First-principles data

| compound | symmetry | system | experiment | theory | remark | result |
|---|---|---|---|---|---|---|
| InAlP2 | Pmn21 | - | Al0.5In0.5P (alloy, F-43m): smallest direct gap = 2.61 eV (film, 6e+17 carriers per cm³, p-type cladding layer in laser structure, photoreflectance) | r2SCAN+rVV10 | - | computed E_gap 1.63 eV |
| Li3PbBi3ZnCl16 | P-4 | - | - | DFT (r2SCAN) | - | net magnetization 0.00 μB per atom |
| monoclinic BiVO₄ | No. 14 | - | BiVO4 (C2/c): bulk modulus = 150 GPa | r2SCAN+U | - | bulk elastic modulus 46 GPa |
| orthorhombic Cs₂CdSnTe₄ | No. 70 | - | - | hybrid DFT (HSE06) | - | computed E_gap 1.65 eV |
| monoclinic ScAl₃O₆ | No. 12 | - | - | DFT (r2SCAN) | - | bulk elastic modulus 103 GPa |
| GeTe2Se2S6O18F6 | P-1 | - | - | r2SCAN+D4 | - | crystallographic density D_x 3.10 g/cm^3; decomposition energy ΔE_d (compound minus competing phases) 35 meV/atom |
| tetragonal SiTe₂(1 0 1) | No. 122 | - | - | DFT (r2SCAN) | may be polar | γ_surf 0.51 J/m^2 |
| KPb4V3O12 | P63 | - | - | r2SCAN+U | - | G-modulus 23 GPa; Young's modulus of elasticity 58 GPa |
| tetragonal CuZnAuSiTe₄ | No. 82 | - | - | DFT (r2SCAN) | - | ΔH_f -0.20 eV atom⁻¹ |
| hexagonal OsTc₇N₄ | No. 194 | - | - | DFT (r2SCAN) | - | reflectivity at 58.4 nm (TDDFT) 31.8 %; reflectivity at 30.4 nm (TDDFT) 0.45 %; attenuation length at a wavelength of 58.4 nm from time-dependent DFT 4.3 nm; attenuation length at a wavelength of 30.4 nm from time-dependent DFT 21.3 nm |
| 2H-MoTe2 | P63/mmc | - | - | r2SCAN with the gap of HSE06, with independent particles | - | extinction coefficient k of the film at 365 nm 1.95; refractive index n of the film at 365 nm 3.68 |
| monoclinic GaCrVO₄F | No. 12 | temperature: 300 | - | Boltzmann equation in the hybrid HSE06 | - | mean fractional phonon linewidth ⟨Γ/ω⟩ at room temperature from HSE06 0.7 %; coherence fraction κ_C/κ_L at room temperature (HSE06, BTE) 1.17 % |
| ZrNb2C3 | P-3m1 | - | - | DFT (r2SCAN) | - | relative spread of the superconducting gap over the Fermi surface (r2SCAN, with any SOC correction) 20 %; defect-free London length λ_L calculated with r2SCAN, including the spin-orbit correction if any 48 nm; r2SCAN superconducting coherence length in the clean limit, including any spin-orbit correction 66 nm; product λ⟨ω²⟩ of EPC constant and mean square phonon frequency in r2SCAN, with any SOC correction 1233 meV²; ω_log (r2SCAN, with any SOC correction) 29.0 meV |
| Lu4HfTi3O14 | R-3m | - | - | r2SCAN+U | - | G-modulus 109 GPa; Young's modulus of elasticity 276 GPa |
| orthorhombic Cs₂YReN₄ | No. 31 | temperature: 300 | - | Boltzmann equation in PET-MAD, on a structure that the potential relaxed and DFT didn't | - | κ_C/(κ_P + κ_C) at room temperature (phonon BTE, ML potential) 28.90 %; Γ_4ph/Γ_total of heat-carrying modes (300 K, BTE, ML potential) 14.2 %; Λ at κ_cum/κ_L = 0.5 (MLP-based phonon BTE, 300 K) 7.5 nm; lattice thermal conductivity along the a axis at room temperature from the Boltzmann transport equation with a machine learning interatomic potential 1.08 W/(m K); lattice contribution to the thermal conductivity along b at room temperature (Boltzmann transport, ML interatomic potential) 0.80 W/(m K); MLIP-based BTE lattice thermal conductivity along c at room temperature 1.03 W/(m K) |
| rock-salt SrO | - | - | band gap = 5.8 eV | hybrid DFT (HSE06) | - | computed E_gap 4.79 eV |